DFT-PBEsol run on α-magnesium dihydride in No. 136, temperature: 300 finished: κ_lat,c (300 K, BTE, PBEsol) = 35.56 W/m·K